Simulation summary

underdense amorphous InGaZnO$_{4}$ of density 5.24 g/cm³, 10 O atoms (those within 4 Å of the defect) at an O vacancy (charge 0; the missing O was bonded to 1 In, 1 Ga and 1 Zn; nearest metals Ga at 1.4 Å, Zn at 1.8 Å, In at 2.2 Å, Zn at 3.0 Å and In at 3.5 Å) by r²SCAN (remark: not checked against measurements; a learned potential made the glass) -> initial-state ⟨E$_{B}$(defect) − E$_{B}$(no defect)⟩ for the O 1s level of the same atoms -0.05 eV